First-principles data

Q: What does GGA-PBEsol give for PtCoFe$_{2}$B$_{4}$ (Pm, monoclinic) (on the lattice of Fe2CoNiB4)?
A: The DOS near E$_{F}$ (about ±0.2 eV) is 0.484 states/eV per atom, the degree of spin polarisation around E$_{F}$ is -43.88 % and the largest local magnetic moment (spin contribution) is 0.837 μ_B.

Q: What does GFN1-xTB (tight binding) give for TaSi$_{3}$C$_{2}$Ge$_{2}$ (Cmm2, orthorhombic) (at 5 GPa)?
A: The DOS near E$_{F}$ (about ±0.2 eV) is 0.538 states/eV per atom.

Q: What does PBE+SOC give for a sheet of WTaS$_{2}$Se$_{2}$ (-1.6% uniaxial strain in its plane, at right angles to a shortest lattice vector)?
A: The DOS near E$_{F}$ (about ±0.2 eV) is 0.480 states/eV per atom.

Q: What does GGA-PBE give for Ta$_{2}$NiVSi$_{2}$ (Amm2, orthorhombic) (at 6 GPa)?
A: The DOS near E$_{F}$ (about ±0.2 eV) is 0.666 states/eV per atom.

Task: estimate the GGA-PBE result for hexagonal manganese telluride (-4.5% uniaxial strain along [0001]) (remark: doubtful).
Answer: DOS near E$_{F}$ (about ±0.2 eV) 0.243 states/eV per atom

Q: What does GGA-PBEsol give for rock-salt ZrN (Fm-3m) (+3% biaxial strain in the (110) plane)?
A: The DOS near E$_{F}$ (about ±0.2 eV) is 0.330 states/eV per atom, the mean Fermi velocity ⟨v$_{F}$⟩ is 9.980 10⁵ m/s, the total energy per atom referenced to zero strain is 32.16 meV atom⁻¹ and the average in-plane stress (tensile positive) is 13.80 GPa.

Task: estimate the GGA-PBE result for ReMnSr$_{2}$Sb$_{4}$ (I$\bar{4}$m2, tetragonal) (on the lattice of Sr2MnReBi4).
Answer: DOS near E$_{F}$ (about ±0.2 eV) 0.528 states/eV per atom, degree of spin polarisation around E$_{F}$ -20.49 % and largest local magnetic moment (spin contribution) 3.326 μ_B

Task: estimate the GGA-PBEsol result for Sn$_{2}$GeSi$_{2}$ (Imm2, orthorhombic) (-1.2% uniaxial strain along [100]).
Answer: DOS near E$_{F}$ (about ±0.2 eV) 0.109 states/eV per atom, total energy per atom referenced to zero strain 0.938 meV atom⁻¹ and uniaxial stress (+ tensile, − compressive) -0.944 GPa

Task: estimate the PBE+D3(BJ) result for titanium disulfide (P$\bar{3}$m1, trigonal).
Answer: DOS near E$_{F}$ (about ±0.2 eV) 0.179 states/eV per atom, mean Fermi velocity ⟨v$_{F}$⟩ 3.335 10⁵ m/s, G$_{VRH}$ 35.57 GPa, VRH Young's modulus 84.84 GPa, elastic constant C$_{11}$ 147.0 GPa and elastic constant C$_{12}$ 28.29 GPa

Task: estimate the GGA-PBEsol result for Rh$_{4}$SiAs (R$\bar{3}$m, rhombohedral).
Answer: DOS near E$_{F}$ (about ±0.2 eV) 0.515 states/eV per atom

Q: What does GGA-PBEsol give for Ge$_{4}$SiC$_{3}$ (P3m1, trigonal)?
A: The DOS near E$_{F}$ (about ±0.2 eV) is 0.278 states/eV per atom.

Task: estimate the GGA-PBEsol result for GeSi5C2 (R3m) (+2% biaxial strain in the (0001) plane).
Answer: DOS near E$_{F}$ (about ±0.2 eV) 0.211 states/eV per atom and average in-plane stress (tensile positive) 0.208 GPa

Task: estimate the GGA-PBE result for MoWNb$_{2}$ (Cmm2, orthorhombic) (+1.6% uniaxial strain along [100]).
Answer: DOS near E$_{F}$ (about ±0.2 eV) 0.653 states/eV per atom, mean Fermi velocity ⟨v$_{F}$⟩ 6.046 10⁵ m/s, total energy per atom referenced to zero strain 3.322 meV atom⁻¹ and uniaxial stress (+ tensile, − compressive) 4.452 GPa

Q: What does r²SCAN give for WMoC2 (P63/mmc) (+1.5% biaxial strain in the (0001) plane)?
A: The DOS near E$_{F}$ (about ±0.2 eV) is 0.297 states/eV per atom.

Task: estimate the PBE+D3(BJ) result for SnVS$_{4}$ (P$\bar{3}$m1, trigonal) (+0.5% uniaxial strain along [1-100]).
Answer: DOS near E$_{F}$ (about ±0.2 eV) 0.313 states/eV per atom, degree of spin polarisation around E$_{F}$ 90.17 %, largest local magnetic moment (spin contribution) 1.093 μ_B, total energy per atom referenced to zero strain 0.171 meV atom⁻¹ and uniaxial stress (+ tensile, − compressive) 0.577 GPa

Q: What does GGA-PBE give for NbTiO$_{4}$ (I$\bar{4}$m2, tetragonal) (-0.75% uniaxial strain along [100])?
A: The DOS near E$_{F}$ (about ±0.2 eV) is 0.584 states/eV per atom, the degree of spin polarisation around E$_{F}$ is 71.81 %, the largest local magnetic moment (spin contribution) is 0.354 μ_B, the total energy per atom referenced to zero strain is 0.261 meV atom⁻¹ and the uniaxial stress (+ tensile, − compressive) is -0.879 GPa.